Computed values

## Sr2CdAu [#38]
MS-B86bl results
remark: doubtful: it includes the strain energy of another functional's geometry
formation energy: -0.51 eV per atom

## SrSnO3 [Cmcm]
WC results
remark: doubtful: it includes the strain energy of another functional's geometry
formation energy: -2.27 eV per atom

## WNi3Cu2 [#123]
PET-OMat-S (machine-learned potential) results
formation energy: 0.03 eV per atom

## Sc4CSe3 [#65]
WC results
formation energy: -1.55 eV per atom

## Ba3LaO4 [C2/m]
LDA results
remark: doubtful: it includes the strain energy of another functional's geometry
formation energy: -3.01 eV per atom

## Hg2SnPbAs4 [#121]
HSE06 results
formation energy: 0.01 eV per atom

## MgCdHgS3 [Imm2]
PET-MAD-S 1.6 (machine-learned potential) results
formation energy: -0.91 eV per atom

## MgTi2Mo [P4/mmm]
LAK results
formation energy: -0.02 eV per atom

## HfTa3Nb2Au2 [I4mm]
RPA@r²SCAN results
formation energy: -0.09 eV per atom

## ordered Mg0.25Zn0.75O [#139]
HSE06 results
remark: doubtful: it includes the strain energy of another functional's geometry
formation energy: -1.79 eV per atom

## Y2CuAl [#225]
RPA@r²SCAN results
formation energy: -0.33 eV per atom

## LaNiSb [#216]
PBEsol results
formation energy: -0.87 eV per atom

## Ga4P2AsSb [#156]
PBEsol results
formation energy: -0.25 eV per atom

## In2PtAg [#123]
optB88-vdW results
formation energy: -0.15 eV per atom

## NbTiGe [P-62m]
r²SCAN+rVV10 results
remark: doubtful: it includes the strain energy of another functional's geometry
formation energy: -0.65 eV per atom

## Pd7Pb [#139]
MS-B86bl results
formation energy: -0.13 eV per atom

## Y3As2Bi [#164]
PBEsol results
formation energy: -1.37 eV per atom

## KLiSn2Br6 [#146]
r²SCAN results
formation energy: -1.32 eV per atom

## Ti3Cu2Al [P4/mmm]
HSE06 results
remark: doubtful: it includes the strain energy of another functional's geometry
formation energy: -0.12 eV per atom

## Li2HgBr4 [P-42m]
r²SCAN results
formation energy: -1.32 eV per atom

## Sr2BaBN3 [#123]
r²SCAN results
formation energy: -1.05 eV per atom

## Ti4BN3 [Pm-3m]
PBEsol results
formation energy: -1.60 eV per atom

## GaB2N2As [#156]
LDA results
formation energy: -0.28 eV per atom

## Cd4ZnHgSe6 [Cm]
PET-OMAD-S (machine-learned potential) results
formation energy: -0.51 eV per atom

## Ti2GaC [R-3m]
optB86b-vdW results
formation energy: -0.81 eV per atom

## MoPt3 [#166]
HSE06 results
formation energy: -0.20 eV per atom

## Ga3Al2N4As [#8]
LDA results
remark: doubtful: it includes the strain energy of another functional's geometry
formation energy: -0.88 eV per atom

## ScNb2Pt6Ni3 [#12]
r²SCAN results
formation energy: -0.68 eV per atom

## RbAg3Te2 [#164]
r²SCAN+D4 results
formation energy: -0.37 eV per atom

## Ni2Fe3 [#71]
HSE06 results
remark: doubtful: it relaxed to a cell whose proportions differ from the given one's by over 8%
formation energy: -0.14 eV per atom

## Pt5AlSn [#123]
MS-PBEl results
formation energy: -0.60 eV per atom

## Mg2In2O5 [#160]
rev-vdW-DF2 results
remark: doubtful: it includes the strain energy of another functional's geometry
formation energy: -2.17 eV per atom